Simulation summary

harmonic transition-state theory on rev-vdW-DF2 gives the Ru(10-15) surface reaction CpH_ads → Cp_ads + H_ads (remark: this method missed its lab check on barriers) a log10 of the forward rate constant in s⁻¹ (200 °C) of 9.1, a log10 of the forward rate constant in s⁻¹ (300 °C) of 9.7, a log10 of the forward rate constant in s⁻¹ (400 °C) of 10.2, a log10 of the backward rate constant in s⁻¹ (300 °C, per site at unit coverages) of 4.0 and a log10 of the reaction probability per collision from the gas (300 °C) of 0.0.

harmonic transition-state theory on rev-vdW-DF2 gives the reaction Mo(N(CH3)2)2* + O* → Mo(CH3NCH2)(N(CH3)2)* + OH* on Mo(110) (remark: this method missed its lab check on barriers) a log10 of the forward rate constant in s⁻¹ (200 °C, per site at unit coverages) of -2.2, a log10 of the forward rate constant in s⁻¹ (300 °C, per site at unit coverages) of 0.4, a log10 of the forward rate constant in s⁻¹ (400 °C, per site at unit coverages) of 2.2 and a log10 of the backward rate constant in s⁻¹ (300 °C, per site at unit coverages) of 3.3.